Simulation summary

| compound | symmetry | system | method | ΔE_f [eV] |
|---|---|---|---|---|
| Ta4NbMo3 | No. 47 | neutral niobium vacancy (VNb), 32 atoms per supercell, pure elements as reference | DFT-r2SCAN | 3.19 |